Calculated properties

ScMg5Pd2 (space group Immm) / r2SCAN / DOS at E<sub>F</sub>: 0.50 per eV per atom
CrSi (space group P4/nmm) / r2SCAN / DOS at E<sub>F</sub>: 0.29 per eV per atom
HoNiB<sub>4</sub> (space group I4/mmm) / r2SCAN / DOS at E<sub>F</sub>: 0.28 per eV per atom
FeRuRh<sub>6</sub> (space group P4/mmm) / r2SCAN / DOS at E<sub>F</sub>: 0.98 per eV per atom
Y<sub>5</sub>Al<sub>2</sub> (space group Ibam) / r2SCAN / DOS at E<sub>F</sub>: 0.82 per eV per atom
CePdSn (space group Pnma) / r2SCAN / DOS at E<sub>F</sub>: 0.84 per eV per atom
Sc8Ru2Ga (space group Imm2) / r2SCAN / DOS at E<sub>F</sub>: 0.73 per eV per atom
Zr3IrN (space group Cmcm) / r2SCAN / DOS at E<sub>F</sub>: 0.50 per eV per atom